First-principles data

formula & space group & theory & result \\
\hline
YSbF$_{8}$ & No. 11 & r2SCAN meta-GGA & electronic permittivity 2.23; ionic permittivity 3.78; refractive index 1.49; birefringence 0.043; reflectance below the gap 0.039; electronic polarisability 9.40 Å³ per formula unit \\
BaAlSi$_{4}$O$_{3}$N$_{5}$ & No. 36 & r2SCAN meta-GGA & electronic permittivity 3.46; ionic permittivity 9.79; refractive index 1.86; birefringence 0.087; reflectance below the gap 0.090; electronic polarisability 19.4 Å³ per formula unit \\
gamma-Zr(H$_{2}$PO$_{4}$)(PO$_{4}$)·2H$_{2}$O & - & r2SCAN and r2SCAN+rVV10 & electronic permittivity 2.50; ionic permittivity 4.65; refractive index 1.58; birefringence 0.061; reflectance below the gap 0.051; electronic polarisability 17.0 Å³ per formula unit \\
Ca2HfO4 & Pbam & HSE06 hybrid DFT & electronic permittivity 3.52; refractive index 1.88; birefringence 0.073; reflectance below the gap 0.093; electronic polarisability 10.0 Å³ per formula unit \\